| Formula | Space group | Functional | Result |
|---|---|---|---|
| Ba3In8Ge3 | Immm | r2SCAN | average atomic basin volume of barium from Bader analysis 28.2 Å³; average atomic basin volume of indium from Bader analysis 29.0 Å³; average atomic basin volume of germanium from Bader analysis 27.3 Å³ |
| SrNi<sub>2</sub>(PO<sub>4</sub>)<sub>2</sub>·2H<sub>2</sub>O | C2/m | r2SCAN+U | average atomic basin volume of strontium from Bader analysis 17.1 Å³; average atomic basin volume of nickel from Bader analysis 8.6 Å³; average atomic basin volume of hydrogen from Bader analysis 1.4 Å³; average atomic basin volume of phosphorus from Bader analysis 2.8 Å³; average atomic basin volume of oxygen from Bader analysis 13.5 Å³ |
| Al<sub>5</sub>Cu<sub>5</sub>Ca<sub>2</sub> | Pmmm | r2SCAN | average atomic basin volume of calcium from Bader analysis 13.5 Å³; average atomic basin volume of copper from Bader analysis 19.7 Å³; average atomic basin volume of aluminum from Bader analysis 14.4 Å³ |
| C2H8Li2N10O3 | P-1 | r2SCAN+rVV10 | average atomic basin volume of lithium from Bader analysis 3.1 Å³; average atomic basin volume of carbon from Bader analysis 4.8 Å³; average atomic basin volume of oxygen from Bader analysis 19.5 Å³; average atomic basin volume of nitrogen from Bader analysis 13.0 Å³; average atomic basin volume of hydrogen from Bader analysis 2.3 Å³ |
| Mo<sub>2</sub>VInO<sub>8</sub> | P-3m1 | r2SCAN+U | average atomic basin volume of indium from Bader analysis 26.5 Å³; average atomic basin volume of vanadium from Bader analysis 7.8 Å³; average atomic basin volume of molybdenum from Bader analysis 11.4 Å³; average atomic basin volume of oxygen from Bader analysis 17.4 Å³ |
| C<sub>14</sub>H<sub>16</sub>N<sub>6</sub>O<sub>4</sub> | P2<sub>1</sub> | r2SCAN+rVV10 | average atomic basin volume of carbon from Bader analysis 8.5 Å³; average atomic basin volume of hydrogen from Bader analysis 6.5 Å³; average atomic basin volume of oxygen from Bader analysis 13.7 Å³; average atomic basin volume of nitrogen from Bader analysis 13.7 Å³ |
| Ag<sub>3</sub>Sc<sub>2</sub>La<sub>3</sub> | Immm | r2SCAN | average atomic basin volume of lanthanum from Bader analysis 26.5 Å³; average atomic basin volume of scandium from Bader analysis 20.9 Å³; average atomic basin volume of silver from Bader analysis 31.5 Å³ |
| LiRh | P-6m2 | r2SCAN | average atomic basin volume of lithium from Bader analysis 3.3 Å³; average atomic basin volume of rhodium from Bader analysis 22.9 Å³ |
| FeY<sub>3</sub>B<sub>7</sub> | Cmcm | r2SCAN | average atomic basin volume of yttrium from Bader analysis 13.6 Å³; average atomic basin volume of iron from Bader analysis 10.4 Å³; average atomic basin volume of boron from Bader analysis 10.5 Å³ |
| Y2Ni3Rh | R-3m | r2SCAN | average atomic basin volume of yttrium from Bader analysis 14.5 Å³; average atomic basin volume of nickel from Bader analysis 15.1 Å³; average atomic basin volume of rhodium from Bader analysis 19.9 Å³ |
| PtIrRh<sub>2</sub> | Pmmm | r2SCAN | average atomic basin volume of rhodium from Bader analysis 13.2 Å³; average atomic basin volume of iridium from Bader analysis 14.9 Å³; average atomic basin volume of platinum from Bader analysis 15.5 Å³ |
| CdTl<sub>2</sub>Br<sub>2</sub>F<sub>2</sub> | I4/mmm | r2SCAN+rVV10 | average atomic basin volume of thallium from Bader analysis 27.7 Å³; average atomic basin volume of cadmium from Bader analysis 14.6 Å³; average atomic basin volume of bromine from Bader analysis 34.6 Å³; average atomic basin volume of fluorine from Bader analysis 13.7 Å³ |
| PuPdLi<sub>4</sub>O<sub>6</sub> | C2 | r2SCAN+U | average atomic basin volume of lithium from Bader analysis 3.1 Å³; average atomic basin volume of palladium from Bader analysis 11.0 Å³; average atomic basin volume of plutonium from Bader analysis 15.5 Å³; average atomic basin volume of oxygen from Bader analysis 14.0 Å³ |
| UBa<sub>2</sub>Na<sub>3</sub>Se<sub>6</sub> | C2/m | r2SCAN+rVV10 | average atomic basin volume of sodium from Bader analysis 10.4 Å³; average atomic basin volume of barium from Bader analysis 27.6 Å³; average atomic basin volume of uranium from Bader analysis 19.9 Å³; average atomic basin volume of selenium from Bader analysis 41.1 Å³ |
| CrTbTeO<sub>6</sub> | P-31c | r2SCAN+U | average atomic basin volume of terbium from Bader analysis 14.3 Å³; average atomic basin volume of chromium from Bader analysis 7.7 Å³; average atomic basin volume of tellurium from Bader analysis 8.4 Å³; average atomic basin volume of oxygen from Bader analysis 13.5 Å³ |
| Fe<sub>2</sub>Cs<sub>2</sub>P<sub>3</sub>O<sub>8</sub>F<sub>7</sub> | Aea2 | r2SCAN+U | average atomic basin volume of cesium from Bader analysis 37.0 Å³; average atomic basin volume of iron from Bader analysis 7.4 Å³; average atomic basin volume of phosphorus from Bader analysis 2.9 Å³; average atomic basin volume of oxygen from Bader analysis 16.9 Å³; average atomic basin volume of fluorine from Bader analysis 15.9 Å³ |
| Ti<sub>3</sub>Se<sub>3</sub>S | P6<sub>3</sub>/m | r2SCAN | average atomic basin volume of titanium from Bader analysis 10.0 Å³; average atomic basin volume of selenium from Bader analysis 28.9 Å³; average atomic basin volume of sulfur from Bader analysis 20.5 Å³ |
| RuYSb | Pnma | r2SCAN | average atomic basin volume of yttrium from Bader analysis 15.6 Å³; average atomic basin volume of ruthenium from Bader analysis 22.4 Å³; average atomic basin volume of antimony from Bader analysis 25.3 Å³ |
| AgRhK<sub>2</sub>H<sub>6</sub> | P-3m1 | r2SCAN | average atomic basin volume of potassium from Bader analysis 22.8 Å³; average atomic basin volume of rhodium from Bader analysis 16.7 Å³; average atomic basin volume of silver from Bader analysis 26.1 Å³; average atomic basin volume of hydrogen from Bader analysis 10.3 Å³ |
| GaCo<sub>8</sub>Y<sub>3</sub> | R3m | r2SCAN | average atomic basin volume of yttrium from Bader analysis 14.1 Å³; average atomic basin volume of cobalt from Bader analysis 14.8 Å³; average atomic basin volume of gallium from Bader analysis 16.9 Å³ |
| IrRh<sub>3</sub>La<sub>2</sub>Ge<sub>4</sub> | P-4m2 | r2SCAN | average atomic basin volume of lanthanum from Bader analysis 21.1 Å³; average atomic basin volume of rhodium from Bader analysis 18.6 Å³; average atomic basin volume of iridium from Bader analysis 21.2 Å³; average atomic basin volume of germanium from Bader analysis 16.9 Å³ |
| Li4GdOsO6 | C2 | r2SCAN | average atomic basin volume of lithium from Bader analysis 3.2 Å³; average atomic basin volume of gadolinium from Bader analysis 14.0 Å³; average atomic basin volume of osmium from Bader analysis 10.8 Å³; average atomic basin volume of oxygen from Bader analysis 14.8 Å³ |
| CrK<sub>2</sub>I<sub>4</sub> | I4/mmm | r2SCAN+U+rVV10 | average atomic basin volume of potassium from Bader analysis 24.5 Å³; average atomic basin volume of chromium from Bader analysis 13.2 Å³; average atomic basin volume of iodine from Bader analysis 51.9 Å³ |
| LiNaCO<sub>3</sub> | P1 | r2SCAN | average atomic basin volume of sodium from Bader analysis 8.4 Å³; average atomic basin volume of lithium from Bader analysis 3.1 Å³; average atomic basin volume of carbon from Bader analysis 3.1 Å³; average atomic basin volume of oxygen from Bader analysis 16.5 Å³ |